crystal & symmetry & theory & remark & result \\
\hline
AgMnP$_{2}$O$_{8}$ & P2$_{1}$/c & r²SCAN+U & - & largest site-resolved magnetic moment 2.56 μB; magnetization 0.00 T; magnetic energy difference ΔE = E$_{other}$ − E$_{FM}$ (lowest-energy other order) -19 meV per magnetic atom \\
Ir$_{3}$S$_{8}$ & R$\bar{3}$ & r2SCAN & - & largest site-resolved magnetic moment 0.22 μB; magnetization 0.00 T; magnetic energy difference ΔE = E$_{other}$ − E$_{FM}$ (lowest-energy other order) -17 meV per magnetic atom \\
CuGd$_{2}$O$_{4}$ & I4/mmm & r²SCAN+U & - & largest site-resolved magnetic moment 6.85 μB; magnetization 0.00 T; magnetic energy difference ΔE = E$_{other}$ − E$_{FM}$ (lowest-energy other order) -59 meV per magnetic atom \\
perovskite CrGdO$_{3}$ & - & r²SCAN+U & the magnetic order is undecided & largest site-resolved magnetic moment 6.85 μB; magnetization 0.00 T; magnetic energy difference ΔE = E$_{other}$ − E$_{FM}$ (lowest-energy other order) -25 meV per magnetic atom \\
NiZnAs$_{2}$O$_{7}$ & P2$_{1}$/c & r²SCAN+U & - & largest site-resolved magnetic moment 1.69 μB; magnetization 0.00 T; magnetic energy difference ΔE = E$_{other}$ − E$_{FM}$ (lowest-energy other order) -2 meV per magnetic atom \\
CdFe$_{8}$Mg$_{3}$ & R3m & r2SCAN & - & largest site-resolved magnetic moment 2.77 μB; magnetization 1.36 T; abs((N_↑ − N_↓)/(N_↑ + N_↓)) at E$_{F}$ 56 %; magnetic energy difference ΔE = E$_{other}$ − E$_{FM}$ (lowest-energy other order) 44 meV per magnetic atom \\
Gd$_{2}$SiI$_{2}$ & P$\bar{3}$m1 & r2SCAN & - & largest site-resolved magnetic moment 7.06 μB; magnetization 0.00 T; magnetic energy difference ΔE = E$_{other}$ − E$_{FM}$ (lowest-energy other order) -14 meV per magnetic atom \\
Mo$_{2}$NbO$_{6}$ & P4$_{2}$/mnm & r2SCAN & - & largest site-resolved magnetic moment 0.95 μB; magnetization 0.00 T \\